Calculated properties

Q: What does HSE06-D3(BJ)//r2SCAN+rVV10 with a ωB97M-V cluster correction give for the reaction O-Mg(C5H5)* + H2 → O-MgH* + CpH (co-reactant's ligand exchange; following O-H* + MgCp2 → O-Mg(C5H5)* + CpH; the grafted Mg is bonded to one O and one OH of the surface) on α-cristobalite SiO2(101) with 4.9 single silanols per nm² (1.63 nm² cell) (remark: r2SCAN+rVV10 missed its lab check on barriers)?
A: The Ea (from the adsorbed state) is 1.32 eV, the energy of the transition state with respect to the infinitely separated reactants is 1.25 eV, the reverse barrier from the adsorbed products is 0.71 eV and the maximum rise in energy from any state to a later one on the full reaction and desorption profile is 1.32 eV.

Q: What does RPBE//r2SCAN+rVV10 give for the etch step (*Ge)2GeF2 + HF(g) + HF(g) → (*Ge)GeF3 + *GeH + HF(g) (HF breaking the Ge-Ge back bond, with a second HF as the proton's relay; once the site has reacted with 1 HF) on Ge(111) surface with each topmost Ge atom bonded to one H atom (supercell cross-section 1.25 nm²) (remark: r2SCAN+rVV10 missed its lab check on barriers; a lower path may exist)?
A: The energy barrier from the adsorbed reactants to the transition state is 2.60 eV, the ETS (relative to separated reactants) is 2.20 eV and the reverse barrier from the adsorbed products is 2.05 eV.

Q: What does RPBE//r2SCAN+rVV10 give for the reaction Si-H* + SiH(NMe2)3 → Si-NMe2* + SiH2(NMe2)2 (ligand's swap with surface hydrogen) on H:Si(100)-2×1 with both atoms of every dimer singly terminated (slab area 1.18 nm² per cell) (remark: not checked against measurements)?
A: The Ea (from the adsorbed state) is 1.85 eV, the energy of the transition state with respect to the infinitely separated reactants is 2.25 eV, the reverse barrier from the adsorbed products is 1.56 eV and the maximum rise in energy from any state to a later one on the full reaction and desorption profile is 2.25 eV.

Task: estimate the HSE06-D3(BJ)//r2SCAN+rVV10 with a CCSD(T) cluster correction result for the reaction Si-N-H* + AlCl3 → Si-N-AlCl2* + HCl (next cycle's ligand exchange; following N-H* + SiCl4 → N-SiCl3* + HCl and then N-SiCl3* + NH3 → N-SiCl2(NH2)* + HCl and then N-SiCl2(NH2)* + NH3 → N-SiCl(NH2)2* + HCl and then N-SiCl(NH2)2* + NH3 → N-Si(NH2)3* + HCl; the grafted Si is bonded to one NH of the surface) on β-Si₃N₄(0001) (NH₂: 6.0/nm², NH: 6.0/nm²) (slab area 1.50 nm² per cell) (remark: r2SCAN+rVV10 missed its lab check on barriers).
Answer: Ea (from the adsorbed state) 0.92 eV, energy of the transition state with respect to the infinitely separated reactants -1.60 eV, reverse barrier from the adsorbed products 0.13 eV and maximum rise in energy from any state to a later one on the full reaction and desorption profile 1.05 eV